DFT results

Formula; Case; Method; Remark; Result
Bi_i in amorphous Ta50Si20N30; initially placed in the largest voids and relaxed, averaged over sites; r2SCAN; a learned potential made the glass; "q_Bader(Bi) at the lowest-barrier saddle point -0.36 e; volume assigned to bismuth by Bader partitioning at the transition state of the lowest-activation-energy hop 25.2 Å^3; magnetic moment of Bi at the saddle point of the lowest-barrier hop 0 Bohr magnetons; dNN(Bi) at the saddle point of the lowest-barrier hop 2.65 Å"
Bi_i in amorphous Ti42Si8N50; initially placed in the largest voids and relaxed, averaged over sites; r2SCAN; a learned potential made the glass; "electrons lost by Bi at its resting site (Bader analysis) -0.39 e; atoms-in-molecules (AIM) volume of Bi at its stable site 30.2 Å^3; magnetic moment of Bi at rest (not at a saddle point) 0 Bohr magnetons; minimum interatomic distance to Bi at its resting site 2.63 Å"